With RPBE, we obtain for the (111) face of face-centered cubic Rh an adsorption energy of H by RPBE of -0.43 eV.